Crystal, System, Theory, Remark, Result
a-InGaZnO4 cooled at a rate of 270 × 10¹² K/s, "O atom (bonded to 2 In, 1 Ga and 1 Zn; 2.75 Å from the defect) at interstitial H (charge -1; as H on metal; nearest metals Zn at 1.6 Å, Ga at 2.4 Å, Ga at 2.6 Å, Zn at 3.3 Å and Zn at 3.4 Å)", HSE06 on r2SCAN geometries, such values missed their lab check; a learned potential made the glass; usually not the lowest form at this charge; includes a lasting rearrangement of the glass, ¹⁷O quadrupole coupling constant (C_Q) -1.34 MHz
"In-Ga-Zn oxide (amorphous, 1:1:2 metal atomic ratio)", "O atom (bonded to 1 Ga and 2 Zn; 3.71 Å from the defect) at interstitial H (charge -1; as a hydroxyl; nearest metals Ga at 2.3 Å, Zn at 2.4 Å, Zn at 2.5 Å, Ga at 2.6 Å and In at 2.8 Å)", HSE06 on r2SCAN geometries, "such values missed their lab check; a learned potential made the glass; metals trap two of the electrons, and in HSE06 such forms are almost never as stable as charge +1; includes a lasting rearrangement of the glass; the sign means little, as η is near 1", ¹⁷O quadrupole coupling constant (C_Q) 4.77 MHz
"In-Ga-Zn oxide (amorphous, 4:1:1 metal atomic ratio)", "O atom (bonded to 2 In and 1 Ga at 1.88 to 2.15 Å), defect-free, quenched sample 2", r2SCAN with semicore states, such values missed their lab check; a learned potential made the glass, ¹⁷O quadrupole coupling constant (C_Q) 4.89 MHz
"In-Ga-Zn oxide (amorphous, 2:3:1 metal atomic ratio)", "O atom (bonded to 1 In and 2 Ga; to 1 In, 2 Ga and 1 Zn without the defect; 3.82 Å from the defect) at an O vacancy (charge +2; the missing O was bonded to 1 In and 2 Ga; nearest metals In at 2.2 Å, Ga at 2.2 Å, Ga at 2.3 Å, In at 3.4 Å and Zn at 3.4 Å)", HSE06 on r2SCAN geometries, such values missed their lab check; a learned potential made the glass, ¹⁷O quadrupole coupling constant (C_Q) 3.15 MHz
"In-Ga-Zn oxide (amorphous, 4:2:3 metal atomic ratio)", "O atom (bonded to 1 In and 2 Ga; 2.68 Å from the defect) at interstitial H (charge -1; as a hydroxyl; nearest metals Zn at 2.3 Å, Ga at 2.3 Å, Zn at 2.6 Å, Zn at 2.7 Å and In at 2.7 Å)", LAK on r2SCAN geometries, "such values missed their lab check; a learned potential made the glass; metals trap two of the electrons, and in HSE06 such forms are almost never as stable as charge +1", ¹⁷O quadrupole coupling constant (C_Q) 4.55 MHz
a-GaZnO (Ga:Zn = 2:1), "O atom (bonded to 3 Ga; 2.78 Å from the defect) at interstitial H (charge -1; as H on metal; nearest metals Ga at 1.6 Å, Ga at 1.9 Å, Ga at 2.6 Å, Zn at 2.7 Å and Zn at 3.2 Å)", LAK on r2SCAN geometries, such values missed their lab check; a learned potential made the glass; usually not the lowest form at this charge, ¹⁷O quadrupole coupling constant (C_Q) 5.60 MHz
"In-Ga-Zn oxide (amorphous, 2:1:1 metal atomic ratio)", "O atom (bonded to 2 In, 1 Ga and 1 Zn; to 2 In and 1 Ga without the defect; 3.88 Å from the defect) at an O vacancy (charge 0; the missing O was bonded to 1 In, 1 Ga and 1 Zn; nearest metals Ga at 1.5 Å, In at 1.7 Å, Zn at 2.0 Å, Ga at 3.1 Å and Zn at 3.5 Å)", r²SCAN, such values missed their lab check; a learned potential made the glass, ¹⁷O quadrupole coupling constant (C_Q) 3.90 MHz; asymmetry parameter of the nuclear quadrupole interaction 0.45
"In-Ga-Zn oxide (amorphous, 2:1:3 metal atomic ratio)", "O atom (bonded to 2 In and 2 Zn; 3.01 Å from the defect) at interstitial H (charge -1; as a hydroxyl; nearest metals In at 2.5 Å, Zn at 2.7 Å, In at 2.8 Å, In at 2.8 Å and In at 3.1 Å)", HSE06 on r2SCAN geometries, "such values missed their lab check; a learned potential made the glass; it may ionize in a larger cell; metals trap two of the electrons, and in HSE06 such forms are almost never as stable as charge +1; includes a lasting rearrangement of the glass", ¹⁷O quadrupole coupling constant (C_Q) 3.68 MHz